Simulation summary

DFT (r2SCAN) gives Y substituting for Mn in AlB2-type MnB2 (space group P6/mmm) (1 in 8) a cell parameter a of 3.042 Å, a unit-cell parameter c of 3.219 Å, a ⟨d_NN⟩ (dopant site, 12-fold coordination) of 2.475 Å and a lattice volume change on a per-atom basis of 9.136 %.

DFT (r2SCAN) predicts that the point defect Ge_As in As1 Mn2 V1 (space group Fm-3m) (1 of 8 replaced) has a cell parameter a of 5.682 Å, a ⟨d_NN⟩ (dopant site, 8-fold coordination) of 2.474 Å and a lattice volume change on a per-atom basis of 0.199 %.

DFT (r2SCAN) gives Mo1 Ti3 Zn2 (space group Cmmm) an E_form of -0.23 eV atom⁻¹.

hybrid DFT (HSE06) gives the (110) surface plane of Hf1 N2 Sc1 (space group P4/mmm) (9.0 Å thick) (remark: doubtful) a WF of 1.74 eV.

hybrid DFT (HSE06) gives wurtzite beryllium selenide (space group P63mc) a median energy of optical transitions of 7.546 eV.

WC gives AuCu2Zn (space group I-4m2) an average DOS within approximately ±0.2 eV of the Fermi level of 0.296 states/eV per atom and a ⟨v_F⟩ of 11.05 10⁵ m/s.

PBE0 gives the neutral point defect Ga_Sb (site 1 of 4) in Al1 Ga2 Sb3 (space group Pmm2) (supercell of 24 atoms) a theoretical largest spacing between adjacent energy levels near the Fermi level of 0.245 eV and a theoretical energy gap between occupied and unoccupied states of 0.000 eV.

hybrid DFT (HSE06) gives the point defect S_Te (site 3 of 3) in Te6 Zr5 (space group P-3m1) (1 of 18 replaced) an average DOS within approximately ±0.4 eV of the Fermi level of 0.390 states/eV per atom.

hybrid DFT (HSE06) gives Ag1 In3 La2 (space group P3m1) (remark: doubtful: it includes the strain energy of another functional's geometry) an E_form of -0.63 eV atom⁻¹.

PET-MAD-S 1.6 (machine-learned potential) gives In3 Pd2 Sr2 (space group C2/m) (remark: without LO-TO splitting) a maximum zone-center phonon frequency (no LO-TO splitting) of 164 cm⁻¹.

vdW-DF-cx predicts that the neutral point defect Va_O (next to 1 Ta) in Ba3 Na1 O9 Ta2 (space group P-3m1) (45-atom host supercell, chemical potentials taken from the elemental phases) (remark: doubtful: it includes the strain energy of another functional's geometry) has a formation energy E_f of -0.15 eV.

HSE12s gives the (100) surface plane of O6 V2 W1 (space group P42/mnm) (4.6 Å thick) a magnetization M of 0.44 μB per atom.

HSEsol gives the point defect Cd_Zn in Ir1 O5 Sr1 Zn1 (space group C2/c) (1 of 4 replaced) an average DOS within approximately ±0.4 eV of the Fermi level of 0.009 states/eV per atom, a total spin magnetic moment of the cell of 12 μ_B and a largest local magnetic moment (spin contribution) of 1.349 μ_B.

DFT-PBEsol gives the (100) surface of Fe2Ni (space group Pnma) (10.0 Å film) a surface formation energy of 2.67 J m⁻².

hybrid DFT (HSE06) predicts that Ir1 Rh2 Sc3 Sn3 (space group P-62m) has an average DOS within approximately ±0.2 eV of the Fermi level of 0.514 states/eV per atom.

hybrid DFT (HSE06) gives the point defect Nb_Ta in TaAs (tantalum arsenide) (space group I41md) (1 of 18 replaced) a theoretical energy gap between occupied and unoccupied states of 0.000 eV.

PET-OMat-S (machine-learned potential) gives the neutral point defect H_i in Pt1 Ta1 Te5 (space group Cmcm) (42-atom host supercell, chemical potentials taken from the elemental phases) (remark: doubtful: it includes the strain energy of another functional's geometry) a formation energy E_f of 0.77 eV.

DFT (LDA) predicts that the (100) surface plane of Mo1 Nb1 (space group P4/nmm) (9.0 Å thick) (remark: doubtful) has an average DOS within approximately ±0.2 eV of the Fermi level of 0.944 states/eV per atom.

vdW-DF-C09 gives Nb3Se4 (space group P63/m) an average DOS within approximately ±0.4 eV of the Fermi level of 0.465 states/eV per atom.

optB88-vdW predicts that the point defect Sn_Pt in L12 Pt3In (1 of 24 replaced) has an average DOS within approximately ±0.4 eV of the Fermi level of 0.533 states/eV per atom.

DFT-PBEsol gives the (110) surface plane of Ru1 Ta4 (space group I4/m) (5.1 Å thick) an average DOS within approximately ±0.2 eV of the Fermi level of 1.669 states/eV per atom.

SCAN+rVV10 gives the (010) surface plane of Nb1 P2 Ta1 (space group Pc) (9.4 Å thick) (remark: doubtful: it includes the strain energy of another functional's geometry) a surface formation energy of 2.63 J m⁻².

DFT-PBEsol predicts that Ga substituting for Al in ZrCo2Al (space group Fm-3m) (1 in 8) has an energy of substitution of 0.23 eV.

hybrid DFT (HSE06) gives Ga3 Pt4 Si1 Y2 (space group C222) an average DOS within approximately ±0.4 eV of the Fermi level of 0.308 states/eV per atom.